r2SCAN+rVV10 run on BaSr2Bi2 (P-3m1, #164), at 600 K finished: grain-interior phonon thermal conductivity parallel to a at 100 nm grain size = 0.57 W m-1 K-1, lattice thermal conductivity along the b axis within a single 100 nm grain = 0.57 W m-1 K-1, intragranular κ_lat along the c axis (grain size 100 nm) = 0.69 W m-1 K-1
r2SCAN meta-GGA run on BiNiIO6 (P-31c, #163), at 300 K finished: grain-interior phonon thermal conductivity parallel to a at 100 nm grain size = 3.7 W m-1 K-1, lattice thermal conductivity along the b axis within a single 100 nm grain = 3.7 W m-1 K-1, intragranular κ_lat along the c axis (grain size 100 nm) = 3.2 W m-1 K-1
r2SCAN meta-GGA run on Ca3VN3 (Cmcm, #63), at 600 K finished: grain-interior phonon thermal conductivity parallel to a at 100 nm grain size = 2.6 W m-1 K-1, lattice thermal conductivity along the b axis within a single 100 nm grain = 3.0 W m-1 K-1, intragranular κ_lat along the c axis (grain size 100 nm) = 3.5 W m-1 K-1
r2SCAN meta-GGA run on manganese gallium sulfide (P-42m, #111), at 300 K finished: grain-interior phonon thermal conductivity parallel to a at 100 nm grain size = 8.9 W m-1 K-1, lattice thermal conductivity along the b axis within a single 100 nm grain = 8.9 W m-1 K-1, intragranular κ_lat along the c axis (grain size 100 nm) = 3.8 W m-1 K-1
r2SCAN meta-GGA run on LiBeSb (P6_3mc, #186), at 300 K finished: grain-interior phonon thermal conductivity parallel to a at 100 nm grain size = 5.9 W m-1 K-1, lattice thermal conductivity along the b axis within a single 100 nm grain = 5.9 W m-1 K-1, intragranular κ_lat along the c axis (grain size 100 nm) = 6.6 W m-1 K-1
r2SCAN meta-GGA run on CeCuS2 (P2_1/c, #14), at 300 K finished: grain-interior phonon thermal conductivity parallel to a at 100 nm grain size = 0.81 W m-1 K-1, lattice thermal conductivity along the b axis within a single 100 nm grain = 0.96 W m-1 K-1, intragranular κ_lat along the c axis (grain size 100 nm) = 0.90 W m-1 K-1
r2SCAN+U+rVV10 run on trivanadium heptaoxide (Pmmn, #59), at 600 K finished: grain-interior phonon thermal conductivity parallel to a at 100 nm grain size = 4.8 W m-1 K-1, lattice thermal conductivity along the b axis within a single 100 nm grain = 3.1 W m-1 K-1, intragranular κ_lat along the c axis (grain size 100 nm) = 1.9 W m-1 K-1
r2SCAN+rVV10 run on Ca3BiN (P63/mmc), at 300 K finished: grain-interior phonon thermal conductivity parallel to a at 100 nm grain size = 1.8 W m-1 K-1, lattice thermal conductivity along the b axis within a single 100 nm grain = 1.8 W m-1 K-1, intragranular κ_lat along the c axis (grain size 100 nm) = 9.5 W m-1 K-1
r2SCAN meta-GGA run on CsGdP4O12 (P21/c), at 600 K finished: grain-interior phonon thermal conductivity parallel to a at 100 nm grain size = 0.76 W m-1 K-1, lattice thermal conductivity along the b axis within a single 100 nm grain = 0.82 W m-1 K-1, intragranular κ_lat along the c axis (grain size 100 nm) = 1.1 W m-1 K-1
r2SCAN+U run on Sr2AlVO5 (Ima2, #46), at 300 K finished: grain-interior phonon thermal conductivity parallel to a at 100 nm grain size = 2.2 W m-1 K-1, lattice thermal conductivity along the b axis within a single 100 nm grain = 3.2 W m-1 K-1, intragranular κ_lat along the c axis (grain size 100 nm) = 4.0 W m-1 K-1
r2SCAN meta-GGA run on SrCaMgSi2O7 (P2_1, #4), at 300 K finished: grain-interior phonon thermal conductivity parallel to a at 100 nm grain size = 0.91 W m-1 K-1, lattice thermal conductivity along the b axis within a single 100 nm grain = 1.5 W m-1 K-1, intragranular κ_lat along the c axis (grain size 100 nm) = 1.5 W m-1 K-1
r2SCAN meta-GGA run on YOS (Cmce), at 300 K finished: grain-interior phonon thermal conductivity parallel to a at 100 nm grain size = 2.3 W m-1 K-1, lattice thermal conductivity along the b axis within a single 100 nm grain = 6.8 W m-1 K-1, intragranular κ_lat along the c axis (grain size 100 nm) = 6.3 W m-1 K-1
r2SCAN meta-GGA run on YBiO3 (C2/c), at 300 K finished: grain-interior phonon thermal conductivity parallel to a at 100 nm grain size = 2.1 W m-1 K-1, lattice thermal conductivity along the b axis within a single 100 nm grain = 1.7 W m-1 K-1, intragranular κ_lat along the c axis (grain size 100 nm) = 1.8 W m-1 K-1
r2SCAN meta-GGA run on Dy2OS2 (P21/c), at 600 K finished: grain-interior phonon thermal conductivity parallel to a at 100 nm grain size = 1.4 W m-1 K-1, lattice thermal conductivity along the b axis within a single 100 nm grain = 1.8 W m-1 K-1, intragranular κ_lat along the c axis (grain size 100 nm) = 1.6 W m-1 K-1
r2SCAN+U run on orthorhombic yttrium orthocobaltite, at 300 K finished: grain-interior phonon thermal conductivity parallel to a at 100 nm grain size = 6.7 W m-1 K-1, lattice thermal conductivity along the b axis within a single 100 nm grain = 6.9 W m-1 K-1, intragranular κ_lat along the c axis (grain size 100 nm) = 6.4 W m-1 K-1
r2SCAN+rVV10 run on Sn3IrS8 (C2/m, #12), at 600 K (remark: metallic, and in good metals electrons carry most of the heat; the lattice part leaves out scattering by electrons, so may be too high) finished: grain-interior phonon thermal conductivity parallel to a at 100 nm grain size = 4.2 W m-1 K-1, lattice thermal conductivity along the b axis within a single 100 nm grain = 4.2 W m-1 K-1, intragranular κ_lat along the c axis (grain size 100 nm) = 2.6 W m-1 K-1